First-principles data

[r2SCAN] Ru substituting for W in amorphous Ru46W28N26, sample mean, one value per site (remark: not checked against measurements; a learned potential made the glass; only 2 sites gave a value): E_f of the substitutional defect relative to bulk Ru and bulk W = 0.86 eV
[r²SCAN with semicore states] reduced-density amorphous InGaZnO4 (ρ = 5.53 g cm⁻³), O atom (bonded to 3 Ga at 1.88 to 1.92 Å), no defects, quench #7 (remark: such values missed their lab check; a learned potential made the glass): ¹⁷O QCC (C_Q) = 5.47 MHz
[r²SCAN+rVV10] SiH(NMe2)3 adsorbed on fluorinated monoclinic ZrO2(-111), with 18.0 F per nm², molecularly adsorbed at 0.75 per nm² (remark: the surface is metastable, as it has a lower form): shortest bond from adsorbate H to surface Zr = 2.35 Å, maximum adsorption-induced Si–H bond length change = 0.081 Å, maximum adsorption-induced Si–N bond length change = -0.021 Å
[binary-encounter-Bethe (BEB) theory on Hartree-Fock orbitals with an ωB97M-V threshold] gaseous BHMe, name: hydrido(methyl)boron (remark: not checked against measurements): total cross section for ionization by electron impact at 50 eV = 5.41 Å², total cross section for ionization by electron impact at 70 eV = 5.60 Å², total cross section for ionization by electron impact at 100 eV = 5.33 Å², total cross section for ionization by electron impact at 200 eV = 4.09 Å², total cross section for ionization by electron impact at 500 eV = 2.34 Å², total cross section for ionization by electron impact at 1000 eV = 1.41 Å²
[r²SCAN+rVV10] hydroxylated MgO(111), with 13.1 bridging OH per nm², band of the rock of CH3 bonded to Si (the highest in wavenumber of 3 such; 3 modes per cell) at the reacting site after the step O-H* + SiMe3(NMe2) → O-SiMe3* + HNMe2, slab model with a cell area of 0.9 nm² (remark: such values missed their lab check in r2SCAN+rVV10; the product may have lower forms): intensity-weighted harmonic frequency ΣI_iω_i/ΣI_i = 835 1/cm, harmonic frequency ω of the deuterated analog (D for H) = 709 1/cm
[PBE0-D3(BJ)//ωB97X-D3(BJ)] RuO(OH)2 + O channel of gas-phase RuO2(OH)2 dissociation (remark: not checked against measurements; a ground state's spin is unsure): D_0 = 3.94 eV
[HSE06 on r²SCAN geometries] amorphous oxide of In and Ga in the atomic ratio 1:2, Ga atom (neighbours O at 1.82, 1.87 and 1.90 Å; nearest metal Ga at 3.11 Å; 1.67 Å from the defect) with the most spin in its sphere at an O vacancy (charge +1; the missing O was bonded to 1 In and 2 Ga; nearest metals Ga at 1.7 Å, In at 2.1 Å, Ga at 2.5 Å, In at 3.1 Å and Ga at 3.6 Å) (remark: not checked against measurements; a learned potential made the glass; this method's Ga and In couplings were 30 to 70% too small in two measured radicals; the isotropic part lacks core polarization; this form is never the stable one in HSE06): Fermi contact term of the ⁶⁹Ga nucleus = 1352 MHz, gallium-69 principal hyperfine value of least magnitude = 1293 MHz, gallium-69 principal hyperfine parameter A of intermediate magnitude = 1295 MHz, principal ⁶⁹Ga HFCC (largest in magnitude) = 1469 MHz
[PBEsol] Cl substituting for Al at the coincidence interface of Al3Sc(111) with Ta-terminated WC-type TaN(0001), one solute atom per 0.87 nm², matched at 1:4 surface cells, rotated by 0°, TaN strained by -1.6% and -1.6% (remark: the same calculation in r2SCAN missed its lab check; an idealized interface, with no sites tried inside the TaN; the conductor would break within itself first): solute-induced change in the work of separation per solute atom in the Rice-Wang model, solute on the Al3Sc side after fracture (negative = embrittling) = -2.51 eV
[ωB97M-V/SMD//B3LYP-D4 with 12 explicit outer waters plus a DLPNO-CCSD(T) correction found without them] the aqueous equilibrium [WO3(O2)]²⁻ + H2O2 ⇌ [WO(O2)2(OH)2]²⁻, ligand, in any protonation state: peroxide (remark: not checked against measurements, and ωB97M-V/SMD's mean absolute error on binding constants is 1.8 log units): log_10 K (25 °C) = 2.8
[transition-state theory on ωB97M(2)//PBE0-D3(BJ)] gas-phase reaction LaEt3 + NH3 → LaEt2(NH2) + C2H6 (remark: not checked against measurements; the reactants first form a complex; the barrier from the reactants' complex may be much higher): log10(k′/s⁻¹), with k′ the pseudo-first-order rate constant at 100 Pa co-reactant and 200 °C = 5.8, log10(k′/s⁻¹), with k′ the pseudo-first-order rate constant at 100 Pa co-reactant and 300 °C = 5.4, log10(k′/s⁻¹), with k′ the pseudo-first-order rate constant at 100 Pa co-reactant and 400 °C = 5.1
[rev-vdW-DF2] SiHCl2(a) → SiCl2(a) + H(a) on CoSi(100)-Co/Si (remark: this method missed its lab check; the top lies below the separated reactants or products): energy barrier for the surface reaction from the adsorbed initial state = 0.20 eV
[r²SCAN+rVV10] α-cristobalite SiO2(101) surface with 2.4 trimethylsiloxy and 2.4 OH groups per nm², band of the rock of CH3 bonded to Si (mixed with the antisymmetric Si-C stretch of CH3 bonded to Si; motion of the slab's own bonds; the 3rd highest in wavenumber of 3 such; 12 modes per cell), slab model with a cell area of 1.6 nm² (remark: one of several forms of this termination; less sure, as it couples to atoms that were held): weight of the assigned motion in the band = 48 %
[r2SCAN] cubic InP (space group No. 216), stretched along [100] with all other stress components relaxed to a constant 8 GPa hydrostatic pressure, stress and strain in excess of their hydrostatic values: volumetric strain at a tensile strain of 1% = 0.2 %, volumetric strain at a tensile strain of 2.5% = 0.5 %, volumetric strain at a tensile strain of 5% = 0.9 %, volumetric strain at a tensile strain of 7.5% = 1.4 %, volumetric strain at a tensile strain of 10% = 2.0 %, volumetric strain at a tensile strain of 12.5% = 2.6 %
[ωB97M-V/SMD//B3LYP-D4] Ge-O scission by HF (aqueous, Ge cluster model GeH2(GeH3)-OH), explicit solvation by 3 further H2O, 1 mol dm⁻³ etchant, by an associative mechanism (remark: this method missed its lab check): gas-phase electronic contribution to the activation free energy at 25 °C = 34.7 kJ/mol, continuum solvation correction ΔΔG_solv to the free-energy barrier at 25 °C = -23.2 kJ/mol, ZPE part of the Gibbs barrier (25 °C) = 1.7 kJ/mol, thermal correction to ΔH‡ at 25 °C (ZPE not included) = -2.1 kJ/mol, entropic contribution (−TΔS‡) to the Gibbs free energy of activation at 25 °C = 54.5 kJ/mol
[CCSD(T)//ωB97X-D3(BJ)] gaseous PH(SiH3), name: hydrido(silyl)phosphorus (remark: not checked against measurements): ionisation energy (vertical) = 9.39 eV, AIE (cation rearranges) = 7.73 eV, vertical electron affinity = 1.69 eV, electron affinity (adiabatic) = 1.86 eV, vertical electron detachment energy of the anion = 2.00 eV
[ωB97M-V/SMD//B3LYP-D4] the aqueous oxidation of the Si-H bond of Si(NH2)3-H (a cluster model of hydrogen-rich nitride or polysilazane) by peracetic acid, 3 further explicit waters, etchant at 1 mol/L, multistep oxidation (remark: this method missed its lab check; the vibrations don't confirm a saddle): Gibbs free energy change at 25 °C from the separated reactants to transition state 1 (Si-O bond-forming step) = 22.7 kJ/mol
[HSE06] an O vacancy near the interface of amorphous Al2O3 on amorphous SiO2, 3.1 Å into the amorphous SiO2 from interface 1, at a site bonded to 2 Si (remark: one site in one model; a metastable level; includes a wider rearrangement of the stack; this method missed its lab check; includes rebonding): optical (vertical) transition level ε_opt(+1→+2) with respect to the valence band maximum of amorphous Al2O3 = 0.33 eV, relaxation energy after the vertical transition from charge +1 to +2 = 2.35 eV, configuration-coordinate difference ΔQ between the +2 and +1 charge states = 8.0 amu^½ Å
[ωB97M-V//PBE0-D3(BJ)] gas-phase reaction SiCl(CH3)3 → Si(CH2)(CH3)2 + HCl (remark: this method missed its lab check on main-group barriers; the saddle lies below the separated products): transition-state enthalpy relative to reactants at 298 K, one step = 310.2 kJ/mol
[PBEsol ΔSCF on r²SCAN+rVV10 geometries] bare, unpassivated (110) NiAl, Cl atom (bonded to In) of intact adsorbed InCl3, adsorbed at an areal density of 1.08/nm² (remark: its lab check passed, but had no case like this; a charge-transfer final state, so the main line may lie higher): Cl 2p3/2 binding energy (referenced to the Fermi level, calibrated to one measured line) = 198.09 eV
[r²SCAN+rVV10] one cadmium atom on a suspended hexagonal BN single layer with one boron monovacancy, at the saddle point for penetration through the sheet: d⊥ from the sheet mid-plane = 0.08 Å, electrons lost by Cd according to Bader charge analysis = 1.13 e, Hirshfeld moment on Cd = 0.14 Bohr magnetons, total magnetization = 1 Bohr magnetons, d_min(Cd–N) = 1.96 Å, d_min(Cd–B) = 2.48 Å
[rev-vdW-DF2//r²SCAN+rVV10] pristine (100) surface of TiN, reaction Ru(EtCp)(dmpd) → Ru(EtCp)* + dmpd* (Ru(EtCp)(dmpd) = (2,4-dimethylpentadienyl)(ethylcyclopentadienyl)ruthenium) at a full inhibitor layer of butanal (bound by butanal → C4H7O* + ½ H2; 5.6 per nm²), less one molecule per cell,, 1.78 nm² periodic slab model (remark: not checked against measurements; from a constrained structure, not a true saddle): energy of the transition state with respect to the separated reactants = 5.32 eV, surface reaction barrier starting from the adsorbed state = 5.90 eV, transition-state destabilization by the inhibitor (positive if raised), inhibited minus uninhibited surface at their respective best sites = 4.95 eV
[ωB97X-D3(BJ)] exit-channel complex of the gas-phase MoBr4 + Si2H6 → Mo(SiH3)Br3 + SiH3Br silylation, spin multiplicity 3: r_Mo–Br (bond cleaved in the reaction) = 2.94 Å, Mo-Br MBO (bond broken on reaction) = 0.25, length of the Si-Si bond cleaved in the reaction = 6.11 Å, Mayer index for the Si–Si bond that undergoes scission = 0.00, Mo-Si bond distance (bond that forms during the reaction) = 2.47 Å, MBO(Mo–Si) for the bond formed during the reaction = 0.99
[r2SCAN] diamond cubic Si (space group No. 227), interstitial chlorine atom (Cl_i), minimum-energy geometry along the jump path (remark: this method missed its lab check): charge-state +1 relaxation volume, Fermi level pinned to the valence band edge = 21.1 Å^3, relaxation volume ΔV_rel of the +1 charge state, Fermi energy at the conduction band edge = 18.3 Å^3
[PW6B95-D3(BJ)//ωB97X-D3(BJ)] reactant complex of the gas-phase reaction Hf(CH3O)3Cp + Si(NH2)4 → Hf(NHSi(NH2)3)(CH3O)2Cp + CH3OH, singlet; second reactant: a molecular model of an amino group; surface modeled: silicon nitride (remark: not checked against measurements): enthalpy relative to the separated reactants at 298 K = -53.9 kJ/mol
[PBEsol] monoclinic HfO2 (space group No. 14), baddeleyite, a < b < c, β = 100°, uniaxial strain perpendicular to (010), transverse lattice vectors fixed (remark: not checked against measurements): ideal strength under uniaxial strain (first maximum of the true stress) = 24.2 GPa, critical engineering strain εc at peak tensile stress = 8.2 %
[PBEsol on r²SCAN+rVV10 geometries] (Zn + Ta)-doped rutile TiO2 (12-f.u. cell, Ti sites substituted with 2 Zn and 4 Ta), lowest arrangement found, stress-free, space group Cmm2, the ideal rutile cell's axes a ≤ b (remark: not checked against measurements): mean Born effective charge Z*aa of Ta = 7.72 e, average Born effective charge of Ta along the b axis = 7.72 e, average Born effective charge of Ta along the c axis = 7.77 e, mean Born effective charge Z*aa of Ti = 5.84 e, average Born effective charge of Ti along the b axis = 5.84 e, average Born effective charge of Ti along the c axis = 6.54 e
[CCSD(T)//ωB97X-D3(BJ)] gas-phase dissociative ionization e⁻ + Si2H5(NiPr2) → SiH3SiH2NCH(CH3)2 + iPr⁺ + 2 e⁻, parent molecule: (diisopropylamino)disilane (remark: not checked against measurements): thermodynamic threshold (T = 0 K) = 10.91 eV
[a collision-limit estimate on CCSD(T)//PBE0-D3(BJ)] gas-phase reaction BiH2(iBu) → BiH2 + iBu (remark: not checked against measurements): log10 of an upper bound on the high-pressure rate constant in s⁻¹ at 200 °C = -3.0, log10 of an upper bound on the high-pressure rate constant in s⁻¹ at 300 °C = 0.8, log10 of an upper bound on the high-pressure rate constant in s⁻¹ at 400 °C = 3.5
[CCSD(T)//ωB97X-D3(BJ)] gas-phase dissociative electron attachment e⁻ + S(OMe)2 → S(OMe)⁻ + OCH3 (remark: not checked against measurements): thermodynamic threshold (T = 0 K) = 1.07 eV
[r²SCAN+rVV10] tetragonal (P42/nmc) ZrO2 with N on 3.12% of the anion sites and compensating vacancies on 1.56% of the O sites, clamped to the polar phase's (001) plane at -2% biaxial strain, in its own lowest orientation, Zr32O61N2 cell: calculated density = 6.113 g/cm^3, effective frequency of the polar phonons = 230 1/cm
[a collision-limit estimate on PBE0-D3(BJ)] the gas-phase reaction CaEt2 → CaEt + Et (remark: not checked against measurements): log10 of an upper bound on the high-pressure rate constant in s⁻¹ at 200 °C = 0.0, log10 of an upper bound on the high-pressure rate constant in s⁻¹ at 300 °C = 3.3, log10 of an upper bound on the high-pressure rate constant in s⁻¹ at 400 °C = 5.6
[r2SCAN] hexagonal PdScGe (space group No. 189): a-axis length = 6.714 Å, c-axis lattice parameter = 3.940 Å [observed: a = 6.704, c = 3.958 Å (ZrNiAl type)]